First-principles data

PBE gives Cd4SSe2Te [Pm] (+1.5% uniaxial strain along [010]) a CBM effective mass of 0.06 m_e. optB88-vdW predicts that delafossite CuRhO2 (+0.8% axial strain in the [1-100] direction) (remark: doubtful) has a CBM effective mass of 0.56 m_e. r²SCAN predicts that KSrCO3F [No. 187] (+4.5% axial strain in the [0001] direction) has a CBM effective mass of 0.62 m_e. PBE gives PZT 60/40 (Pb5Zr3Ti2O15) [No. 160] (+1.2% equibiaxial strain in (0001)) a CBM effective mass of 1.12 m_e. PBEsol gives tin nitride (Sn3N4) [No. 220] (remark: doubtful: the gap is so narrow that the bands may be inverted) a CBM effective mass of 0.09 m_e. GLLB-SC predicts that magnesium germanium arsenide (MgGeAs2) [No. 33] (remark: doubtful) has a CBM effective mass of 0.12 m_e. PBE+D3(BJ) gives WMo3S8 [No. 25] (+1.6% equibiaxial strain in (001)) (remark: doubtful) a CBM effective mass of 0.75 m_e. revPBE predicts that CuInPI [No. 24] (remark: doubtful: the differences between the cells may be largely numerical noise or rounding) has a CBM effective mass of 0.07 m_e. PBEsol gives Al4PAs2Sb [Amm2] (on the lattice of Ga4PAs2Sb) a CBM effective mass of 0.22 m_e. PW91 gives Sn2GeSi3N8 [No. 6] a CBM effective mass of 0.33 m_e. revPBE predicts that SnGeSi4N8 [No. 6] has a CBM effective mass of 0.45 m_e. PW91 predicts that In2GaAlO6 [No. 187] ([0001]–[11-20] shear strain: +3%) has a CBM effective mass of 0.21 m_e. PBEsol gives SnGeSi2O8 [No. 5] (+1.6% axial strain along [100] at fixed cross-section) a CBM effective mass of 0.61 m_e. LDA predicts that SnO2 [Fd-3m] has a CBM effective mass of 0.27 m_e. Experiment gives SnO2 (P42/mnm) an electron mass of 0.3 m_e (density-of-states). revPBE+D3(BJ) predicts that AlB3N4 [No. 44] (under 1 GPa) has a CBM effective mass of 0.60 m_e. PBE gives Ti3Hf3N8 [Imm2] a CBM effective mass of 0.40 m_e. PBEsol predicts that GaB2N2P [No. 156] (at the lattice parameters of AlB2N2P) has a CBM effective mass of 0.42 m_e. r2SCAN+rVV10 gives alpha-Hg2MoO4 [C2/c] (+1.6% uniaxial strain along [001]) a CBM effective mass of 0.58 m_e. GLLB-SC gives SnGe2N4 [R3m] (+3.6% shear strain between [1-100] and [11-20]) a CBM effective mass of 0.16 m_e. rev-vdW-DF2 predicts that W4S7Se [P3m1] has a CBM effective mass of 0.58 m_e. PW91 gives CuPt-ordered InAlP2 [No. 160] (-1.2% equibiaxial strain in (0001)) a CBM effective mass of 0.31 m_e. GFN1-xTB (tight binding) gives GaB5N6 [No. 189] (-0.8% equibiaxial strain in (11-20)) (remark: doubtful: it relaxed to a cell whose proportions differ from the given one's by over 8%) a CBM effective mass of 1.23 m_e. GLLB-SC predicts that LiC [No. 71] (under biaxial strain of +3% in the (010) plane, other dimensions fixed) (remark: doubtful: the differences between the cells may be largely numerical noise or rounding) has a CBM effective mass of 0.75 m_e. optB88-vdW gives Cs2NaYCl6 [Fm-3m] a CBM effective mass of 2.08 m_e.